DFT results

HSE06 hybrid DFT run on orthorhombic SrCu2Se2 (Fddd, #70) finished: theoretical minimum direct band gap = 1.48 eV, theoretical band gap including spin-orbit coupling = 1.47 eV
r2SCAN meta-GGA run on orthorhombic LaRhZn (Pnma, #62) finished: resistivity–mean free path product along the worst axis = 36.8 ×10⁻¹⁶ Ω m²
r2SCAN meta-GGA run on hexagonal Hf3Pt2AuZn3 (P-62m, #189) finished: N(EF) including spin-orbit coupling = 0.59 per eV per atom
r²SCAN+rVV10 run on monoclinic CsLiAlSb2 (C2/m, #12) finished: E_form = -0.49 eV/atom
r2SCAN meta-GGA run on tetragonal Ti2VFe (P4/mmm, #123) finished: ħω_p (intraband, unscreened) = 2.99 eV, lowest of the three principal unscreened plasma energies = 2.75 eV, first (lowest) plasmon energy = 9.71 eV, solar-weighted absorptance of an optically thick sample = 44 %, daylight transmittance of a 10 nm film = 18 %, bandwidth of hyperbolic dispersion = 0.00 eV
r2SCAN meta-GGA run on Sc8C2N3 (C2/m) finished: mean net atomic charge of Sc from Bader analysis = 1.55 e, mean net atomic charge of C from Bader analysis = -2.27 e, mean net atomic charge of N from Bader analysis = -1.98 e
r2SCAN meta-GGA run on rhombohedral Rb2USb3O12 (R-3m, #166) finished: Js = 0.040 T, spin polarization of the density of states at the Fermi level = -91 %
r²SCAN+rVV10 shifted to the HSE06 gap run on monoclinic C5H8N2O4S (P21/c, #14) finished: direct absorption onset at α = 1 μm⁻¹ = 4.77 eV, theoretical energy difference ΔE (absorption onset minus band gap) = 0.01 eV, direct absorption onset at α = 10 μm⁻¹ = 4.80 eV, optical absorption coefficient for vertical transitions at a wavelength of 589 nm = 0.00 per μm, ideal PCE at 0.5 μm absorber thickness (direct transitions only) = 0.0 %
r2SCAN meta-GGA run on orthorhombic VCoNiRh (Pmmm, #47) finished: shear modulus = 125 GPa, elastic modulus = 315 GPa, Poisson's ratio ν = 0.26, volumetric mass density = 9.45 g cm⁻³, inverse volume compressibility = 215 GPa, AU = 0.72
r2SCAN meta-GGA run on tetragonal ordered Mg0.5Zn0.5Rh2Al (P4/mmm, #123) finished: imaginary part of the dielectric constant due to interband transitions at 3 eV = 10, imaginary part of the dielectric constant due to interband transitions at 5 eV = 3.8
r2SCAN meta-GGA run on orthorhombic Pd5Cu2Au (Immm, #71) finished: nearest-neighbour Pd–Cu distance = 2.53 Å, smallest gold–gold separation d_min = 2.71 Å
r2SCAN meta-GGA run on beta-TaON finished: energy separation between the two highest valence bands = 0.00 eV
r2SCAN meta-GGA run on tetragonal CaC4O4 (I41/amd, #141) finished: carbon 2p occupation number per atom = 2.3, barycentre of the filled part of the C 2p band referenced to the valence band edge Ev = -4.40 eV, oxygen 2p occupation number per atom = 4.8, barycentre of the filled part of the O 2p band referenced to the valence band edge Ev = -2.53 eV
r²SCAN shifted to the HSE06 gap + spin-orbit coupling run on monoclinic Pb3Pa2Se8 (C2/m, #12) finished: refractive index (589 nm, nearly ⊥ ab plane) = 3.02, RI at 589 nm (along b) = 3.50, RI at 589 nm (vibration direction 8° from a) = 3.94
r2SCAN meta-GGA run on monoclinic ordered Cs0.25Rb0.25Na0.5Cl (P2/m, #10) finished: band gap Eg neglecting spin-orbit coupling (r2SCAN) = 5.40 eV
r2SCAN meta-GGA run on orthorhombic PbCdO3 (Pnma, #62) finished: elastic modulus c44 = 46.9 GPa, elastic modulus c55 = 48.8 GPa, elastic modulus c66 = 52.7 GPa
r²SCAN+rVV10 shifted to the HSE06 gap run on Tl2SiS3 (C2/m) finished: refractive index n (λ → ∞) = 2.56, ε∞ = 6.56, index of refraction at 589 nm = 2.78, zero-frequency electronic birefringence Δn(0) = 0.194, birefringence value (Δn) at λ = 589 nm = 0.265, direct absorption onset at α = 1 μm⁻¹ = 2.63 eV
r2SCAN meta-GGA run on tetragonal LaRhIrGe2 (P4/nmm, #129) finished: imaginary part of the dielectric constant due to interband transitions at 0.5 eV = 38, imaginary part of the dielectric constant due to interband transitions at 0.75 eV = 39, imaginary part of the dielectric constant due to interband transitions at 1 eV = 48, imaginary part of the dielectric constant due to interband transitions at 1.25 eV = 37, imaginary part of the dielectric constant due to interband transitions at 1.5 eV = 23, imaginary part of the dielectric constant due to interband transitions at 2 eV = 14
r²SCAN+rVV10 run on triclinic C10H8N2O4Zn (P-1, #2) finished: energy above the convex hull = 327 meV/atom, cohesive energy = 5.00 eV/atom, volumetric mass density = 1.98 g cm⁻³
r²SCAN shifted to the HSE06 gap + spin-orbit coupling run on monoclinic Ba3Pb(SO4)4 (Pm, #6) finished: RI at 589 nm (along b) = 1.74, na(589 nm) = 1.74, n (E ∥ c, λ = 589 nm) = 1.76
r2SCAN meta-GGA run on SrPd2Si (Cmcm) finished: nearest-neighbour Pd–Si distance = 2.36 Å, nearest-neighbour Sr–Pd distance = 3.17 Å
r²SCAN+rVV10 run on C15H7FO2 (P-1) finished: Vzz at the F nucleus = 27.8 ×10²¹ V/m², EFG asymmetry parameter η at the F site = 0.16
r²SCAN+rVV10 run on monoclinic Ba5P2 (C2/c, #15) finished: volume per atom = 39.9 Å³ per atom
r2SCAN meta-GGA run on orthorhombic Cu3Zn (Pmmn, #59) finished: copper 3d density of states at the Fermi energy per eV per copper atom = 0.078, zinc 3d density of states at the Fermi energy per eV per zinc atom = 0.007